Computed values

Within HISS, a water molecule taken up intact or as two OH groups by a loosely packed amorphous InGaZnO4 network of density 4.75 g/cm³ (Fermi level at the conduction band minimum, against water vapour) (remark: a learned potential made the glass; not checked against measurements, and a related check on crystals missed; without dispersion) is found to have a standard deviation over sites beside voids of the formation energy (charge 0, as two hydroxyls) of 0.49 eV and a standard deviation over sites beside voids of the formation energy (charge 0, as a whole molecule) of 0.23 eV.